Calculated properties

Within r²SCAN+rVV10, Rh2 Se4 Sr1 (#62) is found to have a total magnetic moment per atom of 0.0 Bohr magnetons per atom.
AgBi2SbO6 (P21) was studied in r²SCAN+rVV10, where its total magnetic moment per atom equals 0.0 Bohr magnetons per atom.
FePdGe2 (P21/m) was studied in DFT-r2SCAN, where its total magnetic moment per atom equals 0.0 Bohr magnetons per atom.
Cl2 Mo1 O1 (#12) was studied in r²SCAN+rVV10 (remark: the magnetic order is undecided), where its total magnetic moment per atom equals 0.0 Bohr magnetons per atom.
Tutton's salt Rb2Ni(SO4)2·6H2O was studied in DFT-r2SCAN (remark: the magnetic order is undecided), where its total magnetic moment per atom equals 0.1 Bohr magnetons per atom.
La2VTe4 (C2/m) was studied in r²SCAN+rVV10 (remark: the magnetic order is undecided), where its total magnetic moment per atom equals 0.0 Bohr magnetons per atom.
Within DFT-r2SCAN, Mn1 Ni1 Sc6 (#11) (remark: the magnetic order is undecided) is found to have a total magnetic moment per atom of 0.2 Bohr magnetons per atom.
As4 Ga2 Si1 Zn1 (#82) was studied in DFT-r2SCAN, where its total magnetic moment per atom equals 0.0 Bohr magnetons per atom.